Simulation summary

eta-AuSn4 (Ccce), (001) surface, 9.8 Å film by PW91 (remark: doubtful: it includes the strain energy of another functional's geometry) -> surface energy 0.5 J/m²
AlIn3Sb2As2 (Cmm2) by DFT-PBEsol -> density 5.305 g/cm³, mean distance to the nearest neighbour 2.609 Å, lattice constant a 8.741 Å, lattice constant b 8.809 Å, lattice constant c 6.218 Å, mean distance from As to its 4 nearest neighbours 2.628 Å
B1 potassium fluoride(110) slab, thickness t = 20.6 Å by DFT-PBE (remark: doubtful: it includes the strain energy of another functional's geometry) -> surface energy 0.4 J/m²
WMo3S3Se5 (P3m1), chlorine dopant on a sulfur site (Cl_S) (site 2 of 3), 1/9 substitution by GFN1-xTB (tight binding) (remark: doubtful: it relaxed to a cell whose proportions differ from the given one's by over 8%) -> calculated gap between filled and empty levels 0.000 eV